DFT results

Crystal, Space group, Case, Method, Remark, Result, lab value
ZnCdMg2S4, "P3m1, #156", -, DFT-PBEsol, -, formation enthalpy -1.0 eV per atom, -
Al3CuRu4, "R-3m, #166", -, DFT-r2SCAN, -, average volume per atom 13 Å³/atom, -
TaTi5Sb2, "P-4m2, #115", uniaxial strain ε = +2% along [001], DFT-PBEsol, -, average volume per atom 17 Å³/atom, -
C6Al2Cl10N2Se4, "P-1, #2", -, PET-MAD-S 1.6+D3(BJ) (machine-learned potential), -, lowest q = 0 optical phonon frequency ν_opt (minus sign if imaginary) 32.10 cm-1, -
InSb, "Pmna, #53", uniaxial strain ε = +1.5% along [001], DFT-r2SCAN, -, unit-cell parameter a 5.780 Å; unit-cell parameter b 24.53 Å; c 3.206 Å; calculated density 6.914 g/cc; mean nearest-neighbor separation 3.021 Å; d_min(Sb–first shell) 3.016 Å, "unstrained InSb (cubic -43m, F-43m): density 5770 kg/m³"
Al7InAs7P, "Cm, #8", (100) plane strained biaxially by +3%, DFT-r2SCAN, -, distance from phosphorus to the furthest atom in its first coordination sphere 2.565 Å; strain along the (100) plane normal -1.414 %, -
PbLa2I2, "R-3m, #166", (001) plane strained biaxially by +1%, HSE06+D3, -, calculated band gap 0.7 eV, -
CaHfCl6, R-3, -, DFT-PBEsol, -, average volume per atom 26 Å³/atom, -
MgCu2WN4, I-42m, -1.5% uniaxial strain along [100], DFT-PBEsol, -, average volume per atom 12 Å³/atom, -
RuK2H6, "P-3m1, #164", -, DFT-PBEsol, -, formation enthalpy 0.0 eV per atom, -
BiRbS2, "R3m, #160", -, DD-RSH-CAM, -, calculated lowest direct bandgap 2.577 eV, -
NiSr2O3Br, "P4/nmm, #129", -, DFT-PBEsol, -, formation enthalpy -2.1 eV per atom, -
NbTaCr2C4, "P2/m, #10", -, DFT-r2SCAN, -, net spin moment 0.6 μB per atom, -
Ni5PtFeMn, "Amm2, #38", cell parameters taken from MnFeCoNi5, DFT-r2SCAN, -, bulk modulus K 271 GPa, -
beta-CrPO4, "Cmcm, #63", ferromagnetic (001) sheets with alternating magnetization, optB88-vdW, doubtful: it includes the strain energy of another functional's geometry, E − E(FM start) -29.53 meV per Cr atom, -
TiSi3NbC5, P3m1, +0.5% uniaxial strain along [0001], optB88-vdW, -, calculated band gap 0.0 eV, -